Simulation summary

Task: estimate the DFT-LDA result for monoclinic (P21/c) HfO2 with Sc on 6.25% of the cation sites and compensating vacancies on 1.56% of the O sites (clamped to the polar phase's (001) plane at -2% biaxial strain, in its own lowest orientation, one quasi-random Hf30Sc2O63 cell) (remark: not checked against measurements).
Answer: energy difference from the polar Pca2_1 film, E − E_film(Pca2_1) -37.3 meV per formula unit

Task: estimate the DFT-LDA result for yttrium-doped HfO2, antipolar orthorhombic phase (Pbca), 6.25% of cation sites doped, 1.56% of oxygen sites vacant as compensation (clamped to the polar phase's (001) plane at +1% biaxial strain, in its own lowest orientation, one quasi-random Hf30Y2O63 cell) (remark: not checked against measurements).
Answer: energy difference from the polar Pca2_1 film, E − E_film(Pca2_1) -14.2 meV per formula unit

Q: What does GGA-PBEsol give for strontium-doped ZrO2, monoclinic P21/c polymorph, 6.25% cation-site substitution, 3.12% of O sites vacant as compensation (clamped to the polar phase's (001) plane at 0% biaxial strain, in its own lowest orientation, one quasi-random Zr30Sr2O62 cell) (remark: not checked against measurements)?
A: The energy difference from the polar Pca2_1 film, E − E_film(Pca2_1) is -8.8 meV per formula unit.

Q: What does HSE06 on r2SCAN+rVV10 geometries give for antipolar Pbca-ZrO2 with 3.12% O-site vacancies that are not charge-compensated (clamped to the polar phase's (111) plane at +2% biaxial strain, in its own lowest orientation, Zr32O62 cell) (remark: not checked against measurements)?
A: The energy difference from the polar Pca2_1 film, E − E_film(Pca2_1) is 4.2 meV per formula unit.

Q: What does DFT-LDA give for monoclinic (P21/c) HfO2 with Mg on 6.25% of the cation sites and compensating vacancies on 3.12% of the O sites (clamped to the polar phase's (111) plane at 0% biaxial strain, in its own lowest orientation, one quasi-random Hf30Mg2O62 cell) (remark: not checked against measurements; the monoclinic phase is strongly distorted)?
A: The energy difference from the polar Pca2_1 film, E − E_film(Pca2_1) is 41.9 meV per formula unit.

Q: What does GGA-PBEsol give for monoclinic (P21/c) HfO2 with Gd on 6.25% of the cation sites and compensating vacancies on 1.56% of the O sites (clamped to the polar phase's (001) plane at -2% biaxial strain, in its own lowest orientation, one quasi-random Hf30Gd2O63 cell) (remark: not checked against measurements)?
A: The energy difference from the polar Pca2_1 film, E − E_film(Pca2_1) is -29.4 meV per formula unit.